Relaxed structures from a DFT study of these cases:
- an O vacancy with added H near the interface of amorphous Al2O3 on amorphous SiO2
- an O vacancy near the interface of amorphous Al2O3 on amorphous SiO2

They can include metastable forms and reference structures, such as a clean host or a free molecule. Learned potentials proposed many of the starting structures, and made any amorphous part.

A periodic cell (Al52HO147Si35, charge +2, net moment 1 μB), relaxed in r2SCAN:
235
Lattice="11 0 0 0 11 0 0 0 24.3453" pbc="T T T"
Al 2.392 8.437 0.006
Al 5.36 1.035 0.111
Al 2.479 2.908 0.096
O 2.883 6.359 0.18
Si 7.125 7.441 0.245
O 1.015 1.973 0.371
O 4.192 8.74 0.363
O 4.045 2.153 0.494
Si 8.915 5.196 0.452
Al 6.017 4.828 0.577
O 2.364 10.335 0.57
Al 0.85 0.233 0.735
Al 10.503 2.846 0.867
O 9.45 1.561 1.227
O 7.665 4.383 1.18
O 6.063 6.57 1.181
Al 9.863 7.79 1.193
O 8.098 8.341 1.24
Al 3.817 10.077 1.566
O 5.155 0.217 1.733
O 2.606 3.705 1.734
O 9.543 6.087 1.708
O 1.854 8.028 1.658
Al 2.374 6.354 1.897
O 5.435 4.09 2.05
Al 4.148 2.959 2.147
O 10.889 3.604 2.434
O 0.625 10.878 2.5
Al 8.489 1.306 2.592
O 10.522 8.524 2.592
Al 7.444 9.113 2.812
Al 1.267 9.205 2.844
O 7.502 10.859 2.828
Al 5.419 6.805 2.894
Al 7.114 4.134 3.003
O 1.202 5.596 2.99
O 5.853 8.47 3.041
Al 1.511 3.735 3.147
Al 10.291 5.193 3.067
O 7.068 2.294 3.155
O 3.673 6.487 3.156
O 3.08 9.902 3.155
Al 5.913 0.882 3.257
O 4.348 1.986 3.609
O 8.729 4.443 3.732
Al 0.28 0.859 3.9
O 6.275 5.59 3.914
O 9.597 1.421 3.998
O 1.503 2.092 4.011
O 8.427 8.394 4.082
Al 10.217 7.972 4.298
O 2.789 4.086 4.362
O 10.231 6.235 4.523
O 0.98 8.552 4.482
Al 2.975 5.777 4.703
Al 3.867 10.312 4.665
O 5.546 10.92 4.741
Al 3.082 2.364 4.954
Al 9.379 2.394 5.444
Al 9.115 5.109 5.445
O 0.216 10.872 5.43
O 2.97 0.554 5.572
O 3.52 8.815 5.583
O 10.589 3.638 5.668
Al 6.137 5.901 5.715
Al 7.755 8.159 5.708
O 4.309 5.726 5.836
O 7.908 6.355 5.906
Al 1.849 8.347 5.943
O 8.168 3.548 6.007
O 1.912 6.59 6.106
O 7.92 9.969 6.146
O 6.027 7.687 6.157
O 9.9 8.402 6.177
Al 6.465 0.004 6.308
Al 9.659 10.383 6.396
Al 1.574 0.161 6.537
O 9.502 1.188 6.719
O 3.332 3.017 6.656
Al 4.644 8.47 6.865
O 5.989 4.549 7.026
O 6.511 1.534 7.069
Al 6.991 3.135 7.15
Al 4.227 4.524 7.239
O 9.831 5.501 7.246
O 5.51 9.933 7.248
O 1.645 9.539 7.331
Al 10.668 3.983 7.385
Al 10.003 7.208 7.509
O 1.206 1.416 7.708
O 1.322 4.256 7.812
Al 1.798 5.942 7.791
O 10.021 10.371 8.184
Al 10.487 1.167 8.314
Al 2.383 2.817 8.252
O 3.453 5.805 8.367
O 0.548 7.098 8.42
O 3.897 8.689 8.504
O 9.911 2.882 8.592
O 8.744 7.915 8.583
O 4.147 3.49 8.897
H 7.476 4.683 8.881
O 7.343 3.638 9.033
Al 2.365 9.398 9.001
Al 5.582 9.569 8.974
Al 8.816 9.595 9.205
Al 7.48 6.896 9.295
O 7.239 10.336 9.262
O 4.973 0.085 9.688
O 6.101 7.95 9.661
Al 5.582 3.674 9.841
O 1.8 2.729 9.963
Al 8.893 3.08 10.046
O 2.414 10.854 9.995
O 10.877 0.895 10.189
Al 3.543 5.418 10.2
O 1.652 5.498 10.245
Al 0.656 6.947 10.228
Al 6.59 0.61 10.374
O 5.448 5.3 10.401
O 1.826 8.292 10.358
O 8.385 1.375 10.518
O 9.304 9.87 10.84
Al 1.606 1.23 10.867
O 5.974 2.376 10.969
O 10.12 3.976 10.999
O 7.692 6.645 11.041
Si 9.634 0.383 11.136
O 10.214 7.201 11.074
Al 3.994 10.814 11.122
O 3.911 6.931 11.158
Al 5.761 6.989 11.247
Al 1.328 3.949 11.278
O 3.257 4.146 11.617
Si 2.845 8.042 11.687
O 7.883 3.736 11.869
O 5.884 10.918 11.871
Si 8.954 7.043 12.048
O 3.632 9.363 11.98
O 3.144 1.046 12.05
O 0.893 2.238 12.283
Si 6.55 2.965 12.447
Si 9.401 4.269 12.462
O 9.882 0.704 12.677
O 0.852 4.89 12.705
O 1.873 7.368 12.762
O 5.991 7.766 12.791
O 9.174 5.74 12.994
O 8.539 8.222 13.047
O 5.442 3.962 13.071
Si 3.789 4.081 13.175
Si 6.169 0.259 13.437
O 6.954 1.711 13.368
Si 10.714 1.92 13.394
O 9.767 3.209 13.581
Si 1.642 5.965 13.6
Si 3.321 1.169 13.695
Si 7.083 8.411 13.79
O 3.155 5.37 13.926
O 3.282 2.762 13.97
O 4.747 0.552 14.123
O 6.954 10.032 14.066
O 2.219 0.286 14.445
O 0.729 6.364 14.831
O 0.059 1.509 14.886
O 7.065 7.74 15.246
Si 1.136 0.563 15.633
O 0.458 10.231 16.17
Si 0.006 6.492 16.261
O 9.823 5.401 16.451
O 10.347 7.96 16.455
O 1.851 1.355 16.805
Si 6.891 7.844 16.858
O 5.415 7.299 17.23
O 1.165 6.276 17.343
Si 10.735 9.294 17.281
O 7.128 9.418 17.297
O 7.825 6.721 17.546
O 8.162 1.199 17.59
O 1.737 3.742 17.71
Si 8.852 5.5 17.764
O 3.201 8.303 17.914
O 8.182 4.011 17.952
O 9.493 10.027 17.976
Si 7.996 10.601 18.064
Si 1.886 2.213 18.16
Si 1.9 5.23 18.31
O 3.458 5.682 18.307
Si 4.242 7.115 18.297
O 0.697 8.923 18.506
Si 8.01 2.519 18.595
O 3.316 1.979 18.881
O 9.772 6.031 18.992
Si 2.21 8.964 19.002
O 0.757 1.672 19.215
O 6.524 2.271 19.226
O 2.631 10.486 19.233
O 7.327 10.766 19.547
O 1.146 5.214 19.751
O 4.761 7.297 19.842
Si 3.346 0.742 19.931
O 9.061 2.434 19.854
Si 6.349 0.933 20.148
O 4.854 0.357 20.228
Si 10.692 5.72 20.291
O 2.358 8.092 20.356
Si 0.805 1.352 20.826
O 9.755 4.693 21.105
Si 3.7 7.522 21.054
O 2.391 1.159 21.203
Si 9.607 3.121 21.232
O 10.957 0.08 21.336
O 10.996 6.85 21.367
O 0.102 2.587 21.587
O 6.639 1.346 21.657
O 3.409 6.195 21.909
O 4.293 8.64 22.062
O 9.868 8.946 22.172
O 8.605 2.821 22.463
Si 0 7.861 22.604
Si 10.07 10.486 22.572
O 8.646 0.21 22.773
Si 7.718 1.522 22.826
O 1.495 8.392 22.91
O 2.488 4.083 23.226
Si 3.44 5.37 23.288
Si 5.058 9.174 23.342
O 5.122 10.745 23.37
O 6.47 8.39 23.508
O 4.965 4.909 23.608
O 8.006 6.249 23.906
O 10.508 7.3 24.049
O 10.777 10.472 24.019
O 6.883 1.776 24.192
O 10.019 4.217 24.253

A periodic cell (Al52HO147Si35, charge +2, net moment 1 μB), relaxed in r2SCAN:
235
Lattice="11 0 0 0 11 0 0 0 24.3453" pbc="T T T"
Al 2.414 8.406 0.017
Al 5.362 1.013 0.117
Al 2.492 2.904 0.111
O 2.886 6.35 0.178
Si 7.128 7.42 0.245
O 1.032 1.957 0.37
Si 8.904 5.163 0.442
O 4.211 8.718 0.35
O 4.058 2.146 0.495
Al 6.005 4.814 0.574
O 2.389 10.307 0.574
Al 0.885 0.215 0.745
Al 10.517 2.819 0.862
O 9.449 1.546 1.223
O 7.656 4.358 1.168
O 6.063 6.549 1.174
Al 9.858 7.77 1.211
O 8.101 8.319 1.24
Al 3.842 10.037 1.581
O 5.163 0.198 1.729
O 9.553 6.057 1.681
O 1.865 8.004 1.661
O 2.613 3.687 1.751
Al 2.381 6.328 1.907
O 5.429 4.087 2.053
Al 4.156 2.941 2.161
O 10.894 3.564 2.433
O 0.639 10.863 2.502
Al 8.509 1.288 2.611
O 10.539 8.51 2.592
Al 7.445 9.097 2.821
O 7.52 10.843 2.815
O 1.173 5.556 2.941
Al 5.421 6.783 2.9
Al 1.286 9.184 2.857
Al 7.109 4.112 3.004
Al 10.303 5.167 3.043
O 5.848 8.45 3.002
O 7.082 2.28 3.135
Al 1.518 3.705 3.179
O 3.673 6.455 3.167
O 3.087 9.865 3.158
Al 5.924 0.865 3.262
O 4.379 1.977 3.618
O 8.737 4.434 3.717
Al 0.308 0.844 3.917
O 6.304 5.576 3.911
O 9.622 1.417 4.004
O 1.549 2.062 4.008
O 8.44 8.377 4.074
Al 10.234 7.97 4.308
O 2.786 4.08 4.39
O 10.237 6.223 4.474
O 1.011 8.515 4.487
Al 3.881 10.265 4.67
O 5.56 10.822 4.676
Al 3.012 5.764 4.756
Al 3.13 2.35 4.985
O 0.261 10.847 5.429
Al 9.403 2.382 5.473
Al 9.167 5.101 5.472
O 3.011 0.531 5.569
O 10.656 3.618 5.608
O 3.562 8.781 5.607
Al 6.188 5.886 5.743
Al 7.802 8.15 5.725
O 4.362 5.728 5.833
O 7.955 6.35 5.862
Al 1.884 8.318 5.96
O 8.271 3.584 6.081
O 1.942 6.565 6.126
O 7.97 9.956 6.121
O 6.077 7.681 6.183
O 9.931 8.385 6.171
Al 6.503 10.974 6.224
Al 9.7 10.371 6.413
Al 1.621 0.137 6.544
O 9.559 1.168 6.721
O 6.552 1.585 6.686
O 3.419 2.999 6.684
Al 4.701 8.48 6.906
O 6.027 4.516 6.973
Al 7.04 3.117 7.19
O 9.957 5.534 7.17
O 5.573 9.956 7.248
Al 10.754 3.992 7.329
Al 4.294 4.535 7.266
O 1.679 9.517 7.333
Al 10.05 7.227 7.548
O 1.275 1.407 7.699
O 1.405 4.249 7.777
Al 1.853 5.941 7.855
O 10.08 10.373 8.193
Al 10.562 1.164 8.308
Al 2.452 2.819 8.258
O 3.539 5.864 8.344
H 7.518 5.684 8.438
O 0.592 7.106 8.447
O 10.01 2.885 8.527
O 3.952 8.746 8.524
O 8.804 7.985 8.595
O 7.253 3.219 9
O 4.192 3.589 8.969
Al 2.399 9.395 9.014
Al 5.643 9.648 8.993
Al 8.852 9.652 9.237
Al 7.529 6.972 9.308
O 7.287 10.44 9.277
O 5.014 0.171 9.696
O 6.147 8.024 9.688
Al 8.834 3.054 9.834
Al 5.732 3.669 9.855
O 1.863 2.734 9.952
O 2.437 10.866 9.979
O 10.895 0.921 10.185
Al 3.664 5.376 10.172
O 1.734 5.483 10.17
Al 0.709 6.933 10.258
Al 6.619 0.707 10.436
O 5.532 5.297 10.439
O 1.883 8.279 10.363
O 8.408 1.431 10.623
Al 1.613 1.241 10.85
O 9.747 4.063 10.926
O 9.33 9.925 10.873
O 7.75 6.715 11.044
O 5.911 2.416 11.122
O 10.279 7.279 11.092
Al 4.019 10.843 11.113
Si 9.661 0.437 11.173
O 3.963 6.908 11.154
Al 1.472 3.965 11.28
Al 5.819 6.988 11.252
O 3.278 4.155 11.69
Si 2.917 8.036 11.676
O 3.703 9.363 11.939
O 5.888 10.93 11.894
O 3.092 1.017 12.062
Si 9.008 7.101 12.055
O 0.893 2.347 12.217
O 7.604 3.95 12.228
Si 9.176 4.32 12.439
Si 6.411 2.98 12.63
O 0.855 4.987 12.579
O 9.987 0.732 12.706
O 1.951 7.408 12.787
O 6.015 7.737 12.818
O 9.232 5.809 12.999
O 8.562 8.281 13.056
O 5.285 3.889 13.335
Si 3.671 4.044 13.29
Si 10.735 2.037 13.355
Si 6.119 0.244 13.475
O 6.889 1.693 13.487
O 9.748 3.281 13.505
Si 1.594 6.004 13.569
Si 3.242 1.122 13.707
Si 7.102 8.412 13.796
O 3.095 2.703 14.015
O 3.026 5.328 14.037
O 4.673 0.522 14.132
O 6.895 10.014 14.115
O 2.141 0.213 14.44
O 0.621 6.417 14.76
O 0.119 1.68 14.863
O 7.115 7.729 15.258
Si 1.073 0.609 15.601
O 0.283 10.336 16.146
Si 10.952 6.525 16.209
O 9.772 5.434 16.439
O 10.306 7.991 16.456
O 1.84 1.315 16.807
Si 6.883 7.855 16.848
O 5.399 7.314 17.204
O 1.13 6.283 17.275
Si 10.686 9.334 17.267
O 7.1 9.429 17.304
O 8.145 1.199 17.601
O 7.788 6.739 17.595
O 1.713 3.745 17.664
Si 8.823 5.518 17.758
O 3.196 8.319 17.902
O 8.165 4.022 17.952
O 9.456 10.007 18.047
Si 1.876 2.221 18.123
Si 7.968 10.601 18.077
Si 1.875 5.243 18.237
O 3.433 5.692 18.242
Si 4.226 7.116 18.267
O 0.705 8.969 18.453
Si 7.996 2.53 18.585
O 3.302 2.002 18.863
O 9.748 6.034 18.995
Si 2.205 8.988 18.982
O 0.745 1.712 19.202
O 6.515 2.288 19.233
O 2.628 10.506 19.232
O 7.297 10.775 19.559
O 1.145 5.244 19.698
O 9.05 2.453 19.846
O 4.732 7.272 19.82
Si 3.334 0.771 19.916
Si 6.332 0.948 20.149
O 4.835 0.387 20.237
Si 10.703 5.737 20.266
O 2.348 8.114 20.342
Si 0.802 1.373 20.8
Si 3.685 7.52 21.039
O 9.789 4.7 21.1
O 2.38 1.188 21.19
Si 9.591 3.133 21.224
O 10.949 0.094 21.297
O 10.998 6.862 21.355
O 0.072 2.573 21.601
O 6.629 1.365 21.658
O 3.384 6.196 21.903
O 4.307 8.627 22.045
O 9.9 8.971 22.148
O 8.571 2.852 22.444
Si 0.018 7.868 22.596
Si 10.088 10.518 22.558
O 8.663 0.24 22.748
Si 7.71 1.535 22.826
O 1.514 8.377 22.915
O 2.486 4.075 23.232
Si 3.438 5.364 23.281
Si 5.072 9.156 23.33
O 5.151 10.728 23.359
O 6.483 8.368 23.496
O 4.964 4.904 23.594
O 8.011 6.229 23.897
O 10.485 7.341 24.033
O 10.809 10.505 23.988
O 6.883 1.768 24.191
O 10.012 4.184 24.244

A periodic cell (Al52HO147Si35, charge +3), relaxed in r2SCAN:
235
Lattice="11 0 0 0 11 0 0 0 24.3453" pbc="T T T"
Al 2.419 8.398 0.016
Al 5.361 1.011 0.119
Al 2.495 2.905 0.11
O 2.878 6.355 0.172
Si 7.131 7.422 0.241
O 4.215 8.718 0.347
O 1.036 1.956 0.37
Si 8.9 5.161 0.44
O 4.062 2.15 0.497
Al 6 4.817 0.576
O 2.391 10.302 0.57
Al 0.892 0.213 0.742
Al 10.521 2.82 0.856
O 9.446 1.549 1.219
O 7.652 4.357 1.165
O 6.066 6.552 1.172
Al 9.858 7.766 1.213
O 8.103 8.319 1.238
Al 3.842 10.033 1.581
O 5.162 0.195 1.728
O 2.614 3.694 1.75
O 9.555 6.052 1.677
O 1.868 8.003 1.662
Al 2.38 6.325 1.905
O 5.428 4.096 2.061
Al 4.157 2.945 2.163
O 10.895 3.567 2.425
O 0.638 10.861 2.497
Al 8.507 1.287 2.611
O 10.54 8.507 2.593
Al 7.444 9.098 2.819
O 7.52 10.843 2.814
O 1.173 5.555 2.946
Al 5.421 6.787 2.895
Al 1.286 9.183 2.856
Al 7.111 4.111 3.002
Al 10.301 5.168 3.044
O 5.847 8.454 3.003
O 7.081 2.28 3.133
Al 1.518 3.703 3.176
O 3.674 6.451 3.165
O 3.085 9.865 3.158
Al 5.923 0.864 3.259
O 4.377 1.976 3.616
O 8.738 4.433 3.716
Al 0.307 0.84 3.914
O 6.307 5.582 3.917
O 9.624 1.42 3.999
O 1.544 2.063 4.008
O 8.437 8.374 4.074
Al 10.232 7.972 4.309
O 2.786 4.076 4.391
O 10.236 6.223 4.478
O 1.007 8.52 4.489
Al 3.009 5.761 4.748
Al 3.882 10.268 4.667
O 5.56 10.83 4.679
Al 3.129 2.345 4.982
O 0.257 10.849 5.43
Al 9.403 2.383 5.468
Al 9.17 5.096 5.471
O 3.009 0.532 5.568
O 10.647 3.63 5.614
O 3.565 8.783 5.604
Al 6.185 5.892 5.744
Al 7.803 8.159 5.726
O 4.362 5.713 5.833
O 7.954 6.349 5.861
Al 1.888 8.322 5.957
O 8.265 3.582 6.075
O 1.948 6.566 6.116
O 7.968 9.963 6.119
O 6.077 7.681 6.189
O 9.921 8.384 6.172
Al 6.502 10.981 6.226
Al 9.697 10.374 6.413
Al 1.62 0.136 6.545
O 9.558 1.172 6.719
O 6.552 1.588 6.709
O 3.416 3 6.685
Al 4.702 8.49 6.905
O 6.031 4.522 6.981
Al 7.048 3.121 7.202
O 9.938 5.533 7.187
Al 10.746 3.994 7.339
Al 4.294 4.528 7.273
O 1.679 9.515 7.332
O 5.573 9.963 7.25
Al 10.051 7.23 7.55
O 1.274 1.407 7.699
O 1.402 4.25 7.778
Al 1.854 5.943 7.838
O 10.079 10.375 8.192
Al 10.563 1.163 8.313
Al 2.446 2.813 8.259
O 3.534 5.861 8.343
H 7.414 5.739 8.361
O 0.597 7.103 8.441
O 10.008 2.883 8.532
O 3.953 8.747 8.523
O 8.802 7.985 8.598
O 7.264 3.248 9.008
O 4.196 3.587 8.968
Al 2.398 9.394 9.015
Al 5.638 9.658 8.995
Al 8.855 9.655 9.241
Al 7.512 6.995 9.303
O 7.287 10.438 9.281
O 5.015 0.179 9.7
O 6.138 8.037 9.703
Al 8.84 3.052 9.847
Al 5.734 3.667 9.863
O 1.866 2.73 9.953
O 2.438 10.862 9.981
O 10.897 0.922 10.19
Al 3.66 5.372 10.177
O 1.732 5.477 10.177
Al 0.709 6.93 10.252
Al 6.621 0.703 10.444
O 5.53 5.299 10.435
O 1.884 8.274 10.364
O 8.409 1.43 10.624
Al 1.616 1.237 10.854
O 9.758 4.062 10.932
O 9.333 9.925 10.877
O 7.749 6.702 11.029
O 5.915 2.414 11.126
O 10.275 7.277 11.079
Al 4.021 10.845 11.116
Si 9.664 0.438 11.178
O 3.959 6.902 11.16
Al 1.473 3.955 11.281
Al 5.811 6.983 11.252
O 3.278 4.153 11.693
Si 2.917 8.037 11.677
O 3.713 9.359 11.936
O 5.89 10.927 11.899
Si 9.007 7.098 12.044
O 3.092 1.014 12.065
O 0.897 2.354 12.22
O 7.611 3.943 12.227
Si 9.179 4.322 12.442
Si 6.416 2.977 12.635
O 0.859 5.007 12.568
O 9.988 0.741 12.711
O 1.956 7.418 12.799
O 6.025 7.729 12.818
O 9.23 5.814 12.995
O 8.56 8.282 13.042
O 5.29 3.892 13.334
Si 3.676 4.041 13.293
Si 10.739 2.042 13.361
Si 6.121 0.243 13.479
O 6.891 1.691 13.492
O 9.763 3.296 13.515
Si 1.604 6.013 13.574
Si 3.244 1.119 13.71
Si 7.111 8.414 13.795
O 3.1 2.701 14.019
O 3.027 5.325 14.038
O 4.675 0.517 14.137
O 6.897 10.011 14.119
O 2.142 0.209 14.44
O 0.618 6.408 14.76
O 0.125 1.686 14.868
O 7.122 7.726 15.257
Si 1.075 0.608 15.6
O 0.277 10.336 16.142
Si 10.952 6.52 16.209
O 9.769 5.434 16.442
O 10.308 7.989 16.456
O 1.845 1.302 16.812
Si 6.885 7.855 16.845
O 5.398 7.322 17.203
O 1.13 6.279 17.275
Si 10.688 9.335 17.262
O 7.104 9.427 17.304
O 8.145 1.197 17.604
O 7.784 6.737 17.599
O 1.71 3.738 17.662
Si 8.823 5.516 17.761
O 3.186 8.299 17.899
O 8.164 4.022 17.956
O 9.454 10.001 18.045
Si 1.878 2.215 18.123
Si 7.968 10.6 18.079
Si 1.877 5.235 18.233
O 3.437 5.681 18.236
Si 4.227 7.104 18.268
O 0.707 8.976 18.451
Si 7.999 2.53 18.585
O 3.303 2.002 18.869
O 9.745 6.034 18.998
Si 2.206 8.986 18.982
O 0.746 1.707 19.202
O 6.518 2.285 19.237
O 2.647 10.5 19.221
O 7.297 10.77 19.561
O 1.149 5.245 19.694
O 9.052 2.451 19.846
O 4.731 7.269 19.817
Si 3.336 0.769 19.919
O 4.837 0.385 20.247
Si 6.332 0.943 20.151
Si 10.709 5.737 20.264
O 2.349 8.115 20.343
Si 0.8 1.366 20.799
Si 3.689 7.519 21.041
O 9.793 4.697 21.094
O 2.376 1.171 21.19
Si 9.596 3.13 21.223
O 10.939 0.09 21.288
O 0.004 6.855 21.36
O 0.073 2.566 21.603
O 6.633 1.374 21.657
O 3.38 6.197 21.901
O 4.307 8.629 22.042
O 9.895 8.965 22.149
O 8.569 2.852 22.439
Si 0.015 7.867 22.596
Si 10.084 10.513 22.551
O 8.66 0.237 22.748
Si 7.712 1.535 22.832
O 1.51 8.393 22.911
O 2.482 4.075 23.231
Si 3.434 5.364 23.279
Si 5.077 9.158 23.327
O 5.159 10.731 23.353
O 6.487 8.369 23.491
O 4.959 4.905 23.596
O 8.018 6.233 23.894
O 10.503 7.342 24.04
O 10.807 10.512 23.981
O 6.885 1.767 24.194
O 10.005 4.179 24.235

A periodic cell (Al52HO147Si35, charge +3), relaxed in r2SCAN:
235
Lattice="11 0 0 0 11 0 0 0 24.3453" pbc="T T T"
Al 2.548 2.83 0.023
Al 5.473 1.092 0.072
O 0.944 2.091 0.207
Si 7.068 7.567 0.234
O 3.861 8.994 0.235
O 3.074 6.076 0.334
Si 8.857 5.325 0.385
O 4.191 2.224 0.467
Al 5.967 4.924 0.587
O 2.271 10.819 0.728
Al 10.544 3.008 0.799
Al 0.547 0.525 0.97
Al 9.904 7.909 1.097
O 7.632 4.504 1.159
O 6.035 6.664 1.177
O 8.117 8.44 1.188
O 9.801 1.517 1.407
O 1.724 8.244 1.476
Al 3.768 10.286 1.523
O 9.556 6.2 1.625
O 5.248 0.25 1.701
O 2.575 3.493 1.711
Al 2.438 6.644 1.797
Al 4.18 2.975 2.14
O 5.415 4.185 2.089
O 10.948 3.813 2.341
O 10.473 8.646 2.559
O 0.573 0.016 2.698
Al 8.599 1.38 2.674
Al 7.53 9.166 2.797
Al 1.259 9.347 2.819
Al 7.108 4.168 2.942
Al 5.427 6.938 2.864
O 7.639 10.915 2.897
O 7.104 2.335 3.028
Al 10.313 5.347 2.97
O 1.366 5.75 3.017
O 5.933 8.563 3.03
Al 1.573 3.835 3.078
O 3.684 6.727 3.127
O 3.078 9.963 3.116
Al 5.955 0.895 3.241
O 4.366 1.994 3.616
O 8.742 4.57 3.62
O 6.317 5.686 3.923
Al 0.243 1.027 4.068
O 9.6 1.708 4.142
O 8.42 8.338 4.091
O 1.393 2.321 4.153
O 2.927 4.162 4.239
Al 10.247 8.087 4.275
O 1.021 8.636 4.407
Al 2.771 5.899 4.503
O 10.242 6.317 4.451
Al 3.827 10.339 4.65
O 5.529 10.861 4.669
Al 3.053 2.443 4.942
Al 8.986 5.23 5.267
O 0.197 0.008 5.526
O 2.934 0.609 5.567
Al 9.254 2.598 5.641
Al 5.75 5.827 5.574
O 3.505 8.826 5.576
O 7.804 3.616 5.725
Al 7.721 8.218 5.694
O 4.026 5.923 5.807
Al 1.793 8.394 5.92
O 1.678 6.62 5.985
O 6.096 7.502 6.06
O 10.115 8.638 6.127
O 7.955 10.008 6.092
O 10.079 4.125 6.223
Al 6.419 10.936 6.234
O 8.493 6.628 6.316
Al 9.663 10.505 6.444
Al 1.578 0.201 6.615
O 3.047 3.163 6.646
O 9.435 1.338 6.823
O 6.261 1.509 6.823
O 5.724 4.558 6.827
Al 4.658 8.325 6.796
Al 6.713 3.111 6.96
Al 3.999 4.595 7.219
O 5.648 9.719 7.176
Al 9.81 7.383 7.329
O 1.665 9.543 7.34
Al 1.567 5.852 7.582
O 1.124 1.421 7.779
O 0.931 4.259 7.969
Al 10.132 4.254 8.016
O 9.988 10.46 8.225
Al 2.134 2.881 8.269
O 3.173 5.812 8.28
O 0.227 6.819 8.277
Al 10.426 1.216 8.456
O 3.956 8.582 8.451
O 8.804 8.026 8.602
O 7.035 3.394 8.742
H 7.627 4.222 8.736
O 8.799 5.319 8.666
O 9.729 2.809 8.935
O 3.959 3.587 8.892
Al 5.682 9.389 8.929
Al 2.443 9.351 8.969
Al 7.858 6.725 9.329
Al 8.854 9.631 9.279
O 7.258 10.294 9.281
O 6.282 7.693 9.453
O 4.975 10.886 9.628
Al 5.518 3.561 9.733
O 1.744 2.645 10.002
O 2.411 10.794 9.97
Al 3.479 5.298 10.104
Al 0.559 6.829 10.109
O 1.772 8.153 10.19
O 10.864 0.827 10.327
O 5.403 5.189 10.288
O 1.581 5.421 10.334
Al 6.547 0.535 10.377
Al 8.946 2.997 10.531
O 8.371 1.232 10.724
Al 1.609 1.133 10.916
O 5.841 2.249 10.881
O 9.353 9.763 10.922
O 3.904 6.846 10.989
O 7.712 6.468 11.062
Al 5.792 6.845 11.072
O 10.189 7.072 11.072
Al 4.002 10.72 11.089
O 10.344 3.926 11.213
Si 9.639 0.27 11.286
Al 1.335 3.847 11.283
Si 2.818 7.918 11.529
O 7.779 3.677 11.644
O 3.185 4.095 11.64
O 5.796 10.839 11.849
O 3.546 9.253 11.867
O 3.151 0.948 12.048
Si 8.942 6.909 12.076
Si 6.537 2.913 12.31
O 0.941 2.15 12.388
O 5.953 7.744 12.579
O 1.885 7.255 12.656
O 9.931 0.59 12.824
Si 10.185 4.441 12.786
O 0.825 4.818 12.883
O 5.44 3.911 12.981
O 8.492 8.114 13.017
O 9.271 5.686 13.094
Si 3.816 4.011 13.155
O 6.923 1.662 13.265
Si 6.152 0.214 13.397
Si 10.759 1.82 13.505
Si 3.338 1.111 13.691
O 9.844 3.156 13.656
Si 1.74 5.996 13.665
Si 6.996 8.339 13.662
O 3.19 5.312 13.927
O 3.305 2.708 13.964
O 6.944 9.961 13.969
O 4.757 0.496 14.138
O 2.238 0.246 14.458
O 0.801 6.433 14.846
O 0.11 1.477 15.013
O 6.874 7.621 15.092
Si 1.208 0.502 15.692
O 0.54 10.142 16.163
Si 0.07 6.452 16.297
O 9.912 5.32 16.38
O 10.411 7.898 16.552
Si 6.887 7.758 16.711
O 1.943 1.254 16.88
O 7.239 9.332 17.05
O 1.252 6.182 17.326
O 7.85 6.615 17.328
O 5.447 7.282 17.256
Si 10.804 9.27 17.312
O 8.143 1.139 17.519
Si 8.863 5.409 17.645
O 1.857 3.662 17.81
O 8.176 3.929 17.857
O 9.536 10.018 17.933
Si 8.009 10.511 17.904
O 3.255 8.319 17.959
Si 2.026 2.124 18.226
Si 1.977 5.18 18.347
O 3.517 5.67 18.346
Si 4.287 7.113 18.338
Si 8.098 2.444 18.549
O 0.772 9.011 18.56
O 3.475 1.879 18.903
O 9.757 5.961 18.889
Si 2.281 8.96 19.078
O 0.926 1.577 19.311
O 7.247 10.544 19.333
O 6.747 2.155 19.428
O 2.791 10.419 19.492
O 9.293 2.435 19.673
O 1.159 5.236 19.751
O 4.805 7.276 19.88
Si 3.501 0.744 20.063
Si 6.541 0.725 20.189
Si 10.678 5.737 20.204
O 2.36 7.964 20.348
O 4.996 0.427 20.459
Si 0.98 1.374 20.934
Si 9.665 3.115 21.107
O 9.814 4.693 21.063
Si 3.728 7.511 21.08
O 10.861 6.965 21.213
O 2.572 1.295 21.309
O 0.322 0.04 21.582
O 0.112 2.558 21.596
O 7.181 0.673 21.656
O 3.46 6.237 22.006
O 4.284 8.75 21.96
O 8.512 2.838 22.207
O 9.853 9.062 22.252
Si 10.962 7.872 22.513
Si 10.343 10.498 22.743
Si 7.947 1.459 22.81
O 1.454 8.438 22.816
O 9.212 0.529 23.195
O 2.601 4.004 23.151
Si 3.533 5.303 23.312
Si 4.887 9.306 23.306
O 5.016 10.882 23.32
O 5.092 4.856 23.512
O 6.3 8.548 23.619
O 7.94 6.385 23.866
O 10.483 7.276 23.955
O 7.038 1.729 24.119
O 9.866 4.254 24.171
O 0.074 10.201 24.231
Al 1.933 9.197 24.27
